Calculated properties

Formula & Space group & System & Functional & Remark & Defect formation energy [eV] \\
\hline
Hf$_{3}$ZrSe$_{3}$Te$_{5}$ & P3m1 & neutral Hf$_{i}$, 48-atom supercell, referenced to the pure elements & r2SCAN & doubtful: it includes the strain energy of another functional's geometry & -0.09 \\
ordered Sn$_{0.25}$Ge$_{0.375}$Si$_{0.375}$ & Amm2 & neutral H$_{i}$, 32-atom supercell, referenced to the pure elements & LDA & doubtful: it includes the strain energy of another functional's geometry & 0.96 \\
ordered Ge$_{1.75}$Si$_{0.25}$C & P3m1 & neutral V$_{C}$ (site 4 of 4), 36-atom supercell, referenced to the pure elements & BEEF-vdW & doubtful: it includes the strain energy of another functional's geometry & 0.57 \\
Sc$_{2}$Pd$_{5}$Au$_{5}$ & C2/m & neutral V$_{Au}$ (next to 2 Au, 8 Pd and 2 Sc), 36-atom supercell, referenced to the pure elements & PET-OMat-S (machine-learned potential) & - & 1.54 \\
Nb$_{3}$V$_{2}$C$_{2}$N$_{3}$ & P3m1 & neutral antisite vanadium on the niobium sublattice (site 3 of 3), 40-atom supercell, referenced to the pure elements & HSE06 & doubtful: it includes the strain energy of another functional's geometry & 0.39 \\
HfZr2Cu & P4/mmm & neutral Cu-on-Zr antisite, 32-atom cell, from the pure elements & r2SCAN & - & 0.90 \\
TaSiC2 & P-4m2 & neutral Si vacancy, 32-atom cell, from the pure elements & r2SCAN-L & doubtful: it includes the strain energy of another functional's geometry & 4.75 \\
Mo$_{2}$V$_{2}$S$_{3}$Te$_{5}$ & P3m1 & neutral Vac$_{Mo}$ (site 1 of 2), 36-atom supercell, referenced to the pure elements & SOGGA & doubtful: it includes the strain energy of another functional's geometry & 3.76 \\